Calculated properties

Calculations on In₃As₂Sb [P3m1] with DFT (PBEsol) yield a formation enthalpy of -0.13 eV per atom.